First-principles data

r²SCAN shifted to the HSE06 gap run on Na3BiPu2S6 (C2/m) finished: direct-transition absorption onset at α = 1 × 10⁴ cm⁻¹ = 3.00 eV, calculated absorption onset relative to the band gap = 0.17 eV, direct-transition absorption onset at α = 10 × 10⁴ cm⁻¹ = 4.38 eV, direct contribution to the absorption coefficient at 589 nm = 0.00 per μm, photovoltaic efficiency limit of a 0.5 μm film from direct optical transitions = 5.0 %
r2SCAN run on PX-phase PbTiO3 finished: mh* (ab plane) = 0.98 m0, mh* (∥ c) = 2.3 m0
r²SCAN+U+rVV10 run on NpTiCl6 (C2/m) finished: net spin moment = 0.62 μB/atom
r2SCAN run on Ti5NbC5 (C2/m) finished: C44 = 149 GPa, C55 = 169 GPa, C66 = 153 GPa, C15 = -8.7 GPa, C25 = 2.3 GPa, C35 = 7.1 GPa
r²SCAN+U run on Ca2V(HPO4)2(PO4)·H2O (C2/c) finished: first-neighbor distance r(H–O) = 0.98 Å, first-neighbor distance r(P–O) = 1.52 Å, first-neighbor distance r(V–O) = 1.97 Å, first-neighbor distance r(Ca–O) = 2.26 Å
r2SCAN run on AgAu6Sn8 (R-3) finished: average volume per atom = 24.1 A^3/atom
r²SCAN+SOC run on (C12H14N2)Br2 (P-1) finished: spin-orbit-induced spin splitting in the valence band = 0.00 meV, coefficient α of the SOC-induced valence-band spin splitting = 0.00 eV Å, conduction band spin-splitting energy = 0.00 meV, k-linear conduction-band spin-splitting coefficient = 0.00 eV Å
r²SCAN+rVV10 run on Cs2NbI5Br (I4mm) finished: calculated direct gap Eg^dir = 0.38 eV, calculated E_gap with SO coupling = 0.36 eV